Computed values

diamond cubic Si in Fd3̄m, Ga–B complex (Ga_Si–B_Si), charge -1, spin 1/2, about C3v symmetry, nucleus: Si with 4 Si at 2.36 to 2.37 Å, 6.08 Å from the atom with the most spin, mean of 3 alike; DD-PBE0 on HSE06 geometries (remark: probably depends on the cell's size); Voronoi spin population of the atom: 0.019 electrons
clean (010) face of orthorhombic NiSi (Pnma, shortest axis b), O atom (in C5MoO5; bonded to C; one of 5 alike) of reacted Mo(CO)6 (split into C5MoO5 (on Ni and Si) and CO (on Ni)), surface coverage 0.89 nm⁻²; PBEsol ΔSCF on r2SCAN+rVV10 geometries (remark: not checked against measurements; the thin slab distorts; the surface is metastable, as it has a lower form; other products may be lower; a charge-transfer final state, so the main line may lie higher); core-level shift (CLS) of O 1s, after addition of the surface's pre-adsorption work function, with respect to O bound to C in the free hexacarbonylmolybdenum(0) molecule: -2.27 eV